DFT results

crystal  symmetry  functional  DOS within ~0.4 eV of E_F [states/eV per atom]
orthorhombic Nb6Cr5Ni  Immm, #71  WC  0.957